At the DD-r²SCAN level, the oxygen self-interstitial in ordered Hf₀.₅Zr₀.₅O₂ (Pc, No. 7) (net magnetization 0 μB (q = +2), 1 μB (q = +1), metastable geometry for q = +1) (remark: one charge is never the lowest (negative U); such values missed their lab check) shows an effective harmonic phonon energy of the q = +2 potential energy curve in the +2/+1 configuration coordinate diagram of 71 meV, a lattice relaxation energy in charge state +1, starting from the relaxed structure of charge state +2 of 3.88 eV, a SHR in charge state +1, from the geometry of charge state +2 of 110 and an effective harmonic phonon energy of the q = +1 potential energy curve in the +2/+1 configuration coordinate diagram of 35 meV.